- La2YLu3O9 (#156): r2SCAN+D3(BJ) theoretical widest gap near the Fermi level 4.277 eV, theoretical gap between filled and empty levels 4.277 eV
- Ba5Pt2In (#69), Ge on the In site (GeIn), 1 out of 4: PBEsol lattice constant a 11.92 Å, lattice constant b 11.94 Å, lattice constant c 15.68 Å, mean distance from the doped site to its 10 nearest neighbours 3.623 Å, change in volume per atom -1.457 %
- ZrTa2Al4 (#139), neutral Ta vacancy defect (VTa), pure-element reservoirs, 28-atom supercell: r2SCAN+SOC formation energy 2.77 eV
- Mg5ZnO6 (#47), N on the O site (NO) (site 3 of 4), 1 out of 24: PBEsol net spin moment of the cell 0.999 μB, largest spin moment on one atom 0.304 μB
- AgAu4Sn (#12): PBEsol volume 17.8 Å³/atom
- ScCuHfS4 (Imma), Cl substituting for S (next to 1 Cu, 1 Hf and 2 Sc), 1 in 16: r2SCAN lattice constant a 7.374 Å, lattice constant b 7.311 Å, lattice constant c 10.42 Å, mean distance from the doped site to its 4 nearest neighbours 2.687 Å, change in volume per atom 0.121 %
- CrGe (chromium monogermanide), film, in (10-10) orientation,, roughly 12 angstroms thick: LDA work function 4.42 eV
- NaCl-type thulium monoarsenide: HISS magnetic moment 0.82 μB/atom
- TiRhP(10-10) surface (#189), t_film = 21.5 Å: MS-PBEl work function 3.57 eV
- YRuSb2(1 0 1) surface (#129), t_film = 11.8 Å: SOGGA density of states within about 0.2 eV of the Fermi level 0.447 states/eV per atom
- Al7P3As4 (R3m), neutral Al vacancy (site 5 of 7), 42-atom cell: PBEsol+SOC (remark: doubtful: the moment doesn't fit the electron count, so bands are partly filled on this k-mesh) net spin moment of the cell 1.496 μB, largest spin moment on one atom 0.218 μB, largest orbital moment on one atom, in size 0.001 μB
- Nb3WS8 (Cm), neutral B interstitial, 36-atom cell, from the pure elements: r2SCAN-L (remark: doubtful: it includes the strain energy of another functional's geometry) formation energy 0.33 eV